Calculated properties

Crystal & System & Theory & Remark & Result \\
\hline
vacant O site near the boundary between non-crystalline HfO$_{2}$ and non-crystalline SiO$_{2}$ (model 2) & 5.3 Å into the amorphous SiO2 from interface 1, total charge 0, reaction: Si-Si + H2O → Si-OH + H-Si & HISS & one path at one site in one model; not checked against measurements & formation energy of the initial state from the neutral site and gas-phase H$_{2}$O -0.13 eV; E$_{TS}$ relative to neutral site + H$_{2}$O(g) 1.01 eV; energy of the final state with respect to the neutral site plus free H$_{2}$O -2.00 eV \\
a regular Ge-O bond near the interface of GeO2 on Ge(001) & 1.4 Å into the amorphous GeO2 from interface 1, total charge 0, reaction: among the atoms of Ge-O + H2O, a step that breaks Ge-O and O-H and forms Ge-O and O-H & RPBE & one path at one site in one model; not checked against measurements & formation energy of the initial state from the neutral site and gas-phase H$_{2}$O 0.34 eV; energy of the final state with respect to the neutral site plus free H$_{2}$O 0.80 eV \\
normal Hf-O bond in the near-interface region of HfO$_{2}$ on Si(001) & 1.7 Å into the amorphous HfO2 from interface 1, the upper (001) face of Si against HfO2, total charge 0, reaction: among the atoms of Hf-O + H2O, a step that breaks Si-O, Hf-O and O-H and forms Si-O, Si-O and O-H & r²SCAN+rVV10 & one path at one site in one model; not checked against measurements & formation energy of the initial state from the neutral site and gas-phase H$_{2}$O -0.04 eV; energy of the final state with respect to the neutral site plus free H$_{2}$O 1.38 eV \\